Calculated properties

## Sr6PtAg2N (P21/c)
r2SCAN meta-GGA results
Fermi-level density of states g(EF) in the presence of SOC: 0.64 per eV per atom

## SnZnAuZr (Pmmm)
r2SCAN meta-GGA results
Fermi-level density of states g(EF) in the presence of SOC: 0.32 per eV per atom

## Pt2PoO4 (I41/a)
r2SCAN meta-GGA results
Fermi-level density of states g(EF) in the presence of SOC: 0.52 per eV per atom

## Sn4PdLa2 (Amm2)
r2SCAN meta-GGA results
Fermi-level density of states g(EF) in the presence of SOC: 0.39 per eV per atom

## Ru5WTa2B2 (P4/mbm)
r2SCAN meta-GGA results
Fermi-level density of states g(EF) in the presence of SOC: 0.23 per eV per atom
cohesive energy with SOC: 7.00 eV/atom

## Y2Pd9Sn (P4/mmm)
r2SCAN meta-GGA results
Fermi-level density of states g(EF) in the presence of SOC: 0.34 per eV per atom

## SnZn3Ag4Ba2 (P-4m2)
r2SCAN meta-GGA results
Fermi-level density of states g(EF) in the presence of SOC: 0.44 per eV per atom

## AuCoY2 (P4/mmm)
r2SCAN meta-GGA results
Fermi-level density of states g(EF) in the presence of SOC: 0.51 per eV per atom